First-principles data

formula	space group	method	mixing energy relative to In₂Ga₄P₃As₃ and In₂Al₄P₃As₃ in the P1 structure [meV atom⁻¹]
In₂Al₃GaP₃As₃	P1	GGA-PBEsol	4.159